Simulation summary

compound, space group, system, functional, remark, formation energy [eV]
cubic Au1 C1 Ti3, Pm-3m, "neutral Au_i, 40-atom simulation cell, with respect to the elemental phases", hybrid DFT (HSE06), doubtful: it includes the strain energy of another functional's geometry, 4.3
Cs2RhF4Cl2, I4/mmm, "neutral Cl vacancy, 36-atom cell, from the pure elements", hybrid DFT (HSE06), doubtful: it includes the strain energy of another functional's geometry, 1.3
monoclinic Cd1 S1 Se5 Zn5, Cm, "neutral v_Zn (site 4 of 5), 36-atom simulation cell, with respect to the elemental phases", DFT (LDA), doubtful: it includes the strain energy of another functional's geometry, 3.5
Mg2Pt4AlSi3, P-4m2, "neutral Pt vacancy (site 1 of 3), 40-atom cell, from the pure elements", rev-vdW-DF2, doubtful: it includes the strain energy of another functional's geometry, 1.6
Hf2Zn3Ga, Pmm2, "neutral Zn vacancy (next to 1 Ga and 2 Zn), 36-atom cell, from the pure elements", hybrid DFT (HSE06), doubtful: it includes the strain energy of another functional's geometry, 1.9
tetragonal Cr2 Pd9 Sc1, P4/mmm, "neutral Cr_Pd (site 3 of 4), 48-atom simulation cell, with respect to the elemental phases", MACE-MPA-0 (machine-learned potential), not the ground state, 0.7
L11 PdAg, R-3m, "neutral Ag vacancy, 32-atom cell, Pd-rich", hybrid DFT (HSE06), doubtful: it includes the strain energy of another functional's geometry, 1.0
cubic Al7 Cu1, Fm-3m, "neutral Cu_Al (next to 10 Al and 2 Cu), Al-rich environment, 64 atoms per supercell", MACE-MPA-0 (machine-learned potential), -, -0.1
La3LuO6, Pm, "neutral O vacancy (site 2 of 6), 30-atom cell, from the pure elements", SevenNet-l3i5+D3(BJ) (machine-learned potential), -, 6.7
trigonal H1 Ni2, P-3m1, "neutral C_i, Ni-rich environment, 27 atoms per supercell", OFR2, doubtful: it includes the strain energy of another functional's geometry, 0.2
tetragonal Pd5 Ti4 Zn1, P4/mmm, "neutral v_Ti (site 2 of 2), 40-atom simulation cell, with respect to the elemental phases", BEEF-vdW, doubtful: it includes the strain energy of another functional's geometry, 1.4
rhombohedral Mg1 O7 Zn6, R3m, "neutral v_Zn (site 5 of 6), 42-atom simulation cell, with respect to the elemental phases", DFT-PBEsol, -, 5.5
hexagonal Au1 C2 Nb4 Si1, P-6m2, "neutral Si_C, 32-atom simulation cell, with respect to the elemental phases", r2SCAN+SOC, -, 3.1
trigonal Pt3 Se7 Te1 Zr1, P3m1, "neutral v_Pt (site 3 of 3), 36-atom simulation cell, with respect to the elemental phases", r2SCAN+D3(BJ), -, 2.8
tetragonal Cu1 Ga1 Se4 Sn1, I-4, "neutral v_Se, 35-atom simulation cell, with respect to the elemental phases", vdW-DF3-opt1, doubtful: it includes the strain energy of another functional's geometry, 1.7
hexagonal Al1 N1 Nb1 Ti1, P-6m2, "neutral Nb_Al (next to 6 Al and 6 Nb), 32-atom simulation cell, with respect to the elemental phases", PET-OMat-S (machine-learned potential), -, 1.1
CaGa2SiN4, I-42m, "neutral N interstitial, 32-atom cell, from the pure elements", PBEsol+D3(BJ), doubtful: it includes the strain energy of another functional's geometry, 3.2
Bi1 H1 O6 Se2, -, "neutral v_O (site 5 of 6) in a sheet, 30-atom simulation cell, with respect to the elemental phases", MACE-MPA-0 (machine-learned potential), -, 2.1
monoclinic Al5 Cu3 Ir2, C2/m, "neutral Ir_i, 30-atom simulation cell, with respect to the elemental phases", DFT (r2SCAN), -, -0.8
triclinic ordered InGa0.5Al0.5O3, P1, "neutral v_O (next to 1 Al and 2 Ga), 30-atom simulation cell, with respect to the elemental phases", DFT (r2SCAN), -, 4.7
tetragonal As1 Mg4 P2 Rb1, P4/mmm, "neutral v_Mg, 32-atom simulation cell, with respect to the elemental phases", DFT (LDA), doubtful: it includes the strain energy of another functional's geometry, 3.3
rhombohedral ordered Hf0.25Zr0.25Ti0.5N, R-3m, "neutral H_i, 32-atom simulation cell, with respect to the elemental phases", optB88-vdW, doubtful: it includes the strain energy of another functional's geometry, 1.7
MgRh2Si, Fm-3m, "neutral Mg vacancy, 32-atom cell, from the pure elements", DFT (LDA), doubtful: it includes the strain energy of another functional's geometry, 1.2
triclinic ordered In0.6Ga0.4P0.8Sb0.2, P1, "neutral Ga_In (site 1 of 3), 40-atom simulation cell, with respect to the elemental phases", r2SCAN+rVV10, -, -0.2
Y4GaN3, P63/mmc, "neutral Ga-on-Y antisite (6-fold site), 48-atom cell, from the pure elements", r2SCAN+D3(BJ), -, 5.1
rhombohedral S4 Te3 Zn7, R3m, "neutral Cu_i, 42-atom simulation cell, with respect to the elemental phases", hybrid DFT (HSE06), doubtful: it includes the strain energy of another functional's geometry, 2.4
Se2 Te1, -, "neutral v_Se in a sheet, Se-rich environment, 36 atoms per supercell", hybrid DFT (HSE06), doubtful: it includes the strain energy of another functional's geometry, -0.4
orthorhombic ordered CdS0.25Se0.75, Amm2, "neutral v_Cd (next to 2 S and 2 Se), 32-atom simulation cell, with respect to the elemental phases", r2SCAN+rVV10+SOC, doubtful: it includes the strain energy of another functional's geometry, 4.1
tetragonal Cu1 Pd12 Sb3, P4/mmm, "neutral v_Sb (site 1 of 2), 32-atom simulation cell, with respect to the elemental phases", PET-MAD-S 1.6 (machine-learned potential), -, 2.5
K5CoSeO2, P4/mmm, "neutral Co vacancy, 36-atom cell, from the pure elements", DFT-PBEsol, -, 1.9
monoclinic Pb2 S2 Se1 Sn1, Pm, "neutral v_Pb (site 3 of 4), 24-atom simulation cell, with respect to the elemental phases", DFT (r2SCAN), -, 1.7
orthorhombic Br2 Ca1 Cl1 In1, Cmcm, "neutral v_Cl, 30-atom simulation cell, with respect to the elemental phases", DFT (r2SCAN), doubtful: it includes the strain energy of another functional's geometry, 4.1